| crystal | symmetry | system | theory | remark | directionally averaged hole effective mass (harmonic mean) [m_e] |
|---|---|---|---|---|---|
| BaSnV2O8 | P-3m1 | - | r²SCAN | doubtful | 2.053 |
| PNO2F6 | C2/m | -2% biaxial strain in the (001) plane | BLYP+D3(BJ) | doubtful | 7.321 |
| ScHSSe | Cmc2_1 | +3% biaxial strain in the (010) plane, other dimensions held | r2SCAN+D3(BJ) | doubtful | 0.772 |
| C5H4F2OS2 | C2/c | +0.5% biaxial strain in the (100) plane | r2SCAN+D3(BJ) | doubtful | 3.716 |